formula  case  functional  remark  ionization potential (IP) [eV]
VReS2Se2  sheet, on the lattice of MoReS2Se2  PBEsol+SOC  doubtful  5.72
Hf$_2$TiSe$_6$  2D form, uniaxially strained by +1% along a shortest lattice vector  PBEsol  -  5.35
Bi$_3$SbSe$_6$  2D form  PBE  doubtful  5.83
ordered Hf$_{0.75}$Zr$_{0.25}$Se$_2$  2D form, uniaxially strained by +3% along a shortest lattice vector  PBE  -  5.60
PtSe2  sheet  PBEsol  -  5.73
Zr4S5Se3  sheet, +1.6% biaxial strain in its plane  RPBE  -  5.90
yttrium(III) chloride (YCl$_3$)  2D form  WC  -  8.34
PbTiBr$_6$  2D form, uniaxially strained by +1.6% along a shortest lattice vector  PBEsol  -  6.67
HfSSe  2D form  LDA  doubtful  5.85
germanium monoselenide (GeSe)  2D form  PBE  -  4.75
SnGeBi$_4$Te$_8$  2D form  HSE06@PBE  doubtful  5.40
SnMgO$_2$  2D form, uniaxially strained by +1.5% along a shortest lattice vector  PBE+D3  doubtful  3.54
Si3H  sheet  BLYP  -  4.55
In2S3  sheet, on the lattice of Sb2S3  PBEsol  -  5.94
GeBiSbTe4  freestanding sheet, +3% uniaxial strain along the shortest lattice vector, other dimensions fixed  PBEsol  doubtful  4.68
ZrAsBr  2D form, +2.4% in-plane uniaxial strain perpendicular to the shortest lattice vector, other dimensions fixed  PBE0@PBE  doubtful  5.82